Computed values

Compound & Symmetry & Case & Functional & Result \\
\hline
monoclinic HfSc$_5$N$_6$ & C2/m, monoclinic & Mo$_\text{Sc}$ defect (site 1 of 3), on 1 of 15 sublattice sites & r2SCAN & density of states within about 0.4 eV of the Fermi energy 0.153 states/eV per atom \\
orthorhombic Pd$_2$RbCs$_3$H$_4$ & Amm2, orthorhombic & - & HSE06 & Debye temperature from elastic wave velocities 122.6 K \\